compound	symmetry	theory	remark	result
Mg2NF (0001) surface	R-3m	r2SCAN	-	ionization potential 4.17 eV
Ba2NiTe3O12	R-3m	r2SCAN+U	-	spin-spiral energy gain over the lowest collinear state 0.0 meV per magnetic atom; departure from collinearity between the closest mutually rotated neighbouring moments in the spiral 0.00 deg; magnitude of the spin-spiral wave vector q 0 ° per nm
tin iridium oxide Sn2IrO6	P21/c	r2SCAN+rVV10	-	ΔHf -1.61 eV/atom
Bi2UO6 (bismuth uranate)	Pca21	r2SCAN	-	modulus of rigidity 44 GPa; Young modulus 98 GPa
Ag2ScSbO5	P3	r2SCAN+rVV10	-	cell volume per atom 13.1 Å^3/atom
Au2RuO3	P-31m	r2SCAN	-	net magnetic moment μ 0.00 μB/atom
manganese boride Mn4B	Pm-3m	r2SCAN	-	cell volume per atom 13.1 Å^3/atom
Ta3FeRu4	Pbam	r2SCAN	-	net magnetic moment μ 0.00 μB/atom
magnesium cadmium arsenide MgCd2As2	P-3m1	r2SCAN+rVV10	the crystal is unstable	−ΔE_rxn for O2 uptake 9.90 eV per molecule
barium tin arsenide BaSn2As2	R-3m	r2SCAN+rVV10	-	cell volume per atom 29.2 Å^3/atom
copper indium oxide Cu5InO4	P2/c	r2SCAN+rVV10	-	net magnetic moment μ 0.00 μB/atom
Sn3Te2S10	C2/m	r2SCAN+rVV10	-	theoretical band gap 1.07 eV
TaS3 (tantalum trisulfide)	P-1	r2SCAN+rVV10	-	ΔHf -0.89 eV/atom
Ba2Mn(OH)6	P21/c	r2SCAN+U	-	net magnetic moment μ 0.00 μB/atom
Ni2Ga2O5	P4/mmm	r2SCAN+U	the magnetic order is undecided	largest local moment 1.21 μ_B; μ0M 0.00 T; Fermi-level spin polarization magnitude 0.00 %; magnetic energy difference ΔE = E_other − EFM (lowest-energy other order) -1 meV per magnetic atom
Dy2PdGeO6	Imma	r2SCAN	4f levels left out	theoretical direct band gap 1.70 eV
Ca4GeSi4O14·5H2O	P1	r2SCAN+rVV10	-	net magnetic moment μ 0.00 μB/atom
PdTaBO6	P21/c	r2SCAN	-	net magnetic moment μ 0.00 μB/atom
Ca2MgZnAs2Cl2	P3m1	r2SCAN	-	ρ_calc 3.26 g/cm^3; ΔE vs. competing phases 15 meV per atom; cohesive energy (E_coh) 3.58 eV/atom
TaFe2Rh intermetallic	P3m1	r2SCAN	-	ρ_calc 11.98 g/cm^3; ΔE vs. competing phases 116 meV per atom; cohesive energy (E_coh) 5.84 eV/atom; N(EF) 0.78 per eV per atom
yttrium gallium nitride Y4GaN5	Cmc21	r2SCAN	-	net magnetic moment μ 0.00 μB/atom
SnTeS4	P2/c	r2SCAN	-	theoretical band gap 1.07 eV
Ca3LaMnBi5	P21/m	r2SCAN	-	theoretical direct band gap 0.29 eV
rhenium technetium oxide Re2TcO6	P-31m	r2SCAN+U	-	modulus of rigidity 139 GPa; Young modulus 357 GPa